First-principles data

SnGe3Se3Te (11-20) surface (R3m), 4.0 Å slab
functional: r2SCAN
ionization potential: 5.0 eV